BaBe₂Si₂O₇ (space group Pmn2₁), substitutional nickel impurity at the beryllium site by r2SCAN with HSE06 band edges -> transition level above valence band (+2/+1) 0.12 eV
amorphous AlN, Se on Al's site, mean over sites by r2SCAN (remark: the same calculation in HSE06 failed its lab check in oxides; a learned potential made the glass) -> transition level above valence band (+3/+2) -0.35 eV, transition level above valence band (+2/+1) -0.32 eV, transition level above valence band (+1/0) 0.81 eV, transition level above valence band (+3/+1) -0.33 eV, transition level above valence band (+2/0) 0.24 eV
RbLuO₂ (space group R3̄m), substitutional chlorine impurity at the oxygen site by r2SCAN with HSE06 band edges (remark: further charges may be stable) -> transition level above valence band (+1/0) 4.98 eV
NaCaSiO3(OH) (space group P21), Ca on Na's site by DD-RSH-CAM -> transition level above valence band (+1/-1) 6.72 eV, transition level below conduction band (+1/-1) 2.05 eV